Task: estimate the r2SCAN ΔSCF on r2SCAN+rVV10 geometries result for a Cl atom (in Cl3Ti; bonded to Ti) of the adsorbed product of the step O-H* + TiCl4 → O-TiCl3* + HCl on hydroxylated (0001) surface of hexagonal La2O3 with 10.0 OH groups per nm² (adsorption density 0.83 nm⁻²) (remark: not checked against measurements; one of several forms of this termination; the surface is metastable, as it has a lower form; the product may have lower forms).
Answer: initial-state term of ΔEB(Cl 2p3/2) relative to Cl attached to Ti in TiCl4 gas -3.47 eV